DFT results

When SrCdAsI (space group R3̄m) is calculated with DFT-LDA, the mean electron effective mass is 0.11 m_e.

When CaCu₂SiO₄ (space group I4̄2m) is calculated with PBEsol+U+D4 (remark: doubtful: it relaxed to a cell whose proportions differ from the given one's by over 8%), the mean electron effective mass is 0.37 m_e.

We ran r2SCAN meta-GGA on Cs₂TlVSe₄ (space group I4̄2m) and found that its mean electron effective mass is 1.47 m_e.

We ran rVV10 on InAl₃TeSe₃ (space group Cm) (remark: doubtful) and found that its mean electron effective mass is 0.14 m_e.